DFT results

Within PET-OMat-S (machine-learned potential), the Ca₆Mg₂N(1 1 1) surface (space group Fm3̄m, no. 225) (17.7 Å thick) is found to have a surface energy of 0.39 J/m2.